DFT results

With ωB97X-D3(BJ), we obtain for the gas-phase conversion of TaI5 to Ta(SiCl3)I4 via silylation by SiHCl3 with release of HI a length of the newly formed H–I bond in the second product of 1.61 Å and a Mayer bond order between the newly bonded H and I atoms in the second product of 0.99. Calculations on the gas-phase reaction of Ni(acac)2 with HI to form Ni(acac)I and enol acetylacetone (Hacac: acetylacetone (enol), acac: acetylacetonate) with ωB97X-D3(BJ) yield a length of the hydrogen–iodine bond that reacts in the second reactant of 1.61 Å and a Mayer bond order (MBO) of the reactive H–I bond in the second reactant of 0.99.